[DD-r2SCANH with spin-orbit coupling] CdSc2O4 [Cmcm]: excess of the least direct gap over the band gap by DD-r2SCANH = 0.04 eV
[DD-r2SCANH with spin-orbit coupling] Cs₂TiMo₃O₁₂ [#150]: excess of the least direct gap over the band gap by DD-r2SCANH = 0.00 eV
[DD-r2SCANH with spin-orbit coupling] PtS₂ [#166]: excess of the least direct gap over the band gap by DD-r2SCANH = 0.21 eV
[DD-r2SCANH with spin-orbit coupling] BeRh₂O₄ [#227]: excess of the least direct gap over the band gap by DD-r2SCANH = 0.19 eV